Calculated properties

When cubic WP (F4̄3m) (at 10 GPa) is calculated with WC (remark: doubtful: it includes the strain energy of another functional's geometry), the enthalpy relative to the WC-type phase is 1399 meV atom⁻¹.